First-principles data

[r²SCAN] tetragonal AsO₈VY₂ (I4̄m2, #119), (100) facet, d_slab = 7.1 Å: conduction band minimum below the vacuum level = 3.9 eV
[HISS] tetragonal ordered Mg₇In₀.₅Ga₀.₅ (P4/mmm, #123), neutral Nᵢ, 64 atoms/cell (remark: doubtful): density of states N(E) averaged over approximately EF ± 0.4 eV = 0.308 states/eV per atom